First-principles data

According to rev-vdW-DF2, a Fe_Mo center in NbMoSe2Te2 in P3m1 (1 of 4 replaced) has a density of states N(E) averaged over approximately E_F ± 0.4 eV of 0.591 states/eV per atom, a spin polarisation of the electronic states near the Fermi level of 12.78 %, a net magnetic moment of the simulation cell (spin only) of 1.472 μ_B and a maximum site-projected spin moment of 1.664 μ_B.

At the LDA level, Sr2Pd2In in C2/c shows a density of states N(E) averaged over approximately E_F ± 0.4 eV of 0.459 states/eV per atom.